Calculated properties

crystal  space group  case  measured  method  remark  ionization potential [eV]
(010)-oriented InBiS$_2$ surface  C2/m, no. 12  5.6 Å slab  -  HISS  doubtful: this k-mesh is coarse for a metal  5.67
La2Ti2O7  C2/m  (110) surface, 5.8 Å film  -  HSE06  -  7.02
(11$\bar{2}$0)-oriented Y$_2$NiAs$_2$ surface  P6$_3$/mmc, no. 194  6.1 Å slab  -  HSE03  -  3.99
ordered GaSe$_{0.75}$S$_{0.25}$  Cm, no. 8  isolated sheet, 2-layer slab  -  rev-vdW-DF2  doubtful  5.85
(110)-oriented Pb$_2$Ti$_3$O$_8$ surface  C2/m, no. 12  10.6 Å slab  -  GGA-PBEsol  -  5.48
(100)-oriented ordered Hf$_{0.5}$Zr$_{0.5}$AsS surface  Imm2, no. 44  3.6 Å slab  -  optB88-vdW  -  4.16
BaO (barium oxide)  P6$_3$/mmc, no. 194  (10$\bar{1}$0)-oriented surface, 11.7 Å slab  BaO (Fm-3m): ionisation energy = 5 eV (photoemission threshold)  HSEsol  -  3.56
ordered In$_{0.5}$Ga$_{0.5}$Se  Pmma, no. 51  isolated sheet, 2-layer slab  -  r²SCAN+D4  -  5.82
CuInS$_2$ (copper indium sulfide)  Pnma, no. 62  (100)-oriented surface, 12.8 Å slab  CuInS2 (I-42d): ionisation energy = 5.05 eV  SOGGA  -  5.65
(100)-oriented γ-tellurium dioxide surface  -  4.3 Å slab  -  GGA-PBEsol  -  6.08
CuAsSe$_2$  Pnma, no. 62  isolated sheet, 1 layer thick  -  r²SCAN+rVV10  -  4.57
(001)-oriented LiInSi$_2$O$_6$ pyroxene surface  -  5.1 Å slab  -  r²SCAN  -  6.23